Calculated properties

r²SCAN+rVV10 predicts that Ir2Li5PdPt2 [P-6m2] has a ΔE_f of -0.38 eV/atom.

r2SCAN predicts that α-quartz GeO2 [P3121] has a ΔE_f of -1.76 eV/atom. Experiment gives GeO2 (P3121) a formation enthalpy of -131.7 kcal/mol (quartz type).

r2SCAN gives CaSn3 [Pm-3m] a ΔE_f of -0.36 eV/atom. Experimentally, it has a formation enthalpy of -43 kcal/mol (298 K).

r²SCAN+rVV10 gives La3MgSb5 [P6_3/mcm] a ΔE_f of -1.07 eV/atom.

r2SCAN predicts that Zn2PbAs2 [P-3m1] has a ΔE_f of -0.20 eV/atom.

r²SCAN+D4 gives N2ZnZr [R-3m] a ΔE_f of -1.15 eV/atom.

r2SCAN gives YIrGa2 [Cmcm] a ΔE_f of -0.83 eV/atom.

r2SCAN predicts that Ba2CdSe3 [Pnma] has a ΔE_f of -1.86 eV/atom.

r2SCAN predicts that Br4NaY [P2/c] has a ΔE_f of -2.03 eV/atom.

r2SCAN gives H2N2Ti3 [R-3m] a ΔE_f of -1.37 eV/atom.

r²SCAN+rVV10 gives Cl3Mn [R3] a ΔE_f of -1.39 eV/atom.

r²SCAN+rVV10 predicts that Ruddlesden-Popper O4Sr2Ti [I4/mmm] has a ΔE_f of -3.42 eV/atom. Experiment gives it a formation enthalpy of -2309.2 kJ/mol, or -3.419 eV/atom (298 K).

r2SCAN predicts that Hf4N5Ta [R-3m] has a ΔE_f of -1.73 eV/atom.

r²SCAN+rVV10 predicts that CsRbLi6S4 [Cm] has a ΔE_f of -1.42 eV/atom.

r²SCAN+rVV10 predicts that BrCaI2K [Cmcm] has a ΔE_f of -1.94 eV/atom.

r2SCAN gives In2IrMg [Fm-3m] a ΔE_f of -0.15 eV/atom.

r2SCAN predicts that IrSb2 [P21/c] has a ΔE_f of -0.41 eV/atom.

r²SCAN+rVV10 predicts that Cs2Te2 [Pbam] has a ΔE_f of -1.10 eV/atom.

rev-vdW-DF2 gives HgO [C2/c] a ΔE_f of -0.39 eV/atom. Experiment gives HgO (Pnma) a formation enthalpy of -90.79 kJ/mol (298 K).

PBE predicts that LiS2Sb [R-3m] has a ΔE_f of -0.66 eV/atom.

r2SCAN gives Al2IrRh [P4/mmm] a ΔE_f of -1.10 eV/atom.

r²SCAN+rVV10 predicts that BrFSn [Pmn2_1] has a ΔE_f of -1.64 eV/atom.

r2SCAN gives LiCeRh2P2 [P-3m1] a ΔE_f of -1.14 eV/atom.

r²SCAN+rVV10 gives CTe2Ti2 [P-3m1] a ΔE_f of -0.77 eV/atom.